DFT results

Formula & Space group & Case & Functional & Remark & Result \\
\hline
BN & F-43m & Ni on B's site, neutral, 3 unpaired electrons, 1e20 defects/cm³, 300 K, relaxation-time approximation & HSE06 (partly with r²SCAN force constants) + T-matrix and Boltzmann transport & the same calculation in r2SCAN missed its lab check; leaves out scattering by the defect's spin or reorientation; from a small supercell, whose images affect the defect strongly & phonon frequency at 50% cumulative lattice thermal conductivity 11 THz; phonon mean free path at 50% cumulative thermal conductivity 110 nm \\
dimerized Ge(100) slab (2×1 reconstruction, one terminal H per dimer atom) & - & loss peak (mostly the Ge-H stretch of GeH bonded to three Ge) in the infrared difference spectrum (after less before, reacting groups only, field normal to the surface, 20 cm-1 line width) of the step Ge-H* + Hf(NEtMe)4 → Ge-Hf(NEtMe)3* + HNEtMe, computational cell 1.3 nm² in area & r²SCAN+rVV10 & not checked against measurements; this method's intensities are noisy on Si and Ge, and weak ones by twofold or more; the product may have lower forms & integrated IR intensity of a single line as high as the loss peak, per cell 120 km/mol \\
a-Ta$_2$O$_5$ slab with 4.7 surface OH per nm² & - & reaction O-H* + Hf(NO3)4 → O-Hf(NO3)3* + HNO3, 1.27 nm² of surface per supercell & r²SCAN+rVV10 & not checked against measurements; one patch of a glass that a learned potential made; the slab has a lower form & reaction energy before product desorption, relative to the separated reactants -1.20 eV; overall energy change of reaction from isolated reactants to isolated products -0.81 eV; E$_{des}$ of the gaseous product 0.39 eV \\
alpha-quartz SiO2 & P3221 & As on Si's site next to F on O's site, charge -2, atom: As with 2 O at 1.83 Å and 1 Si at 2.50 Å, part of the defect & HSE06 ΔSCF on r²SCAN geometries & such values missed their lab check & ΔE$_B$(As 3d) relative to As_Si (q = +1) -6.28 eV \\